{"formula": "Na2Ti2As2O", "sg": "#139", "xc": "r2SCANh", "theoretical smallest valence-to-conduction band separation at the same k-point [eV]": 0.70}